r2SCAN gives Pb3Se4 (C2/m) a ρ_calc of 7.303 g/cm^3, an avg. NN distance rNN of 2.907 angstrom, an a of 15.53 angstrom, a unit cell dimension b of 4.191 angstrom, a length of lattice vector c of 7.243 angstrom and a conventional unit cell angle β of 115.2 degrees. SG4 gives Zr3TaSn2 (P-3m1) an atomic volume of 20.7 Å3/atom. HSE06 gives Li2MnCl4 (I-4) (up-up-down spin configuration) a magnetization M of 0.24 μB/atom. HSE06+D3 predicts that C4H20B4Cl2N2O6 (P-1) (ε_[010] = +0.8%, uniaxial) has a computed energy gap of 5.41 eV. HSE06+D3(BJ) gives NOF (P2_12_12_1) (remark: doubtful: it relaxed to a cell whose proportions differ from the given one's by over 8%) a bulk modulus K of 4 GPa. r²SCAN+rVV10 predicts that Cd2SeTe (P4/nmm) has a density of electronic states g(E) within roughly 0.2 eV on either side of the Fermi level of 0.214 states/eV per atom. PBEsol gives Y3Ni2CuAl3 (P-62m) an atomic volume of 17.9 Å3/atom. r²SCAN+rVV10 gives Mg2Ge5ZnO8 (P4mm) an atomic volume of 13.6 Å3/atom. PBEsol gives Pd2Au8InSn (P-1) a computed energy gap of 0.00 eV. MN15-L predicts that Hf4MoSe8Te2 (P3m1) has a density of electronic states g(E) within roughly 0.4 eV on either side of the Fermi level of 0.334 states/eV per atom. rigid-ion Morse (force field) gives BaSr5O6 (C2/m) a bulk modulus K of 72 GPa. r²SCAN+rVV10 predicts that Ti5NbC2As2 (Amm2) has a density of electronic states g(E) within roughly 0.2 eV on either side of the Fermi level of 0.399 states/eV per atom.